First-principles data

At the HSE level, Mg2Cr3O8 in P-1 shows a largest absolute integrated magnetization in any Cr atomic sphere of 1.75 μ_B. At the r²SCAN level, Ba₂AgAu₆Si in R3̄m shows a 5d-projected local density of states at the Fermi level per eV per barium atom of 0.60, a 4d-projected local density of states at the Fermi level per eV per silver atom of 0.066, a 5d-projected local density of states at the Fermi level per eV per gold atom of 0.070 and a 3p-projected local density of states at the Fermi level per eV per silicon atom of 0.31.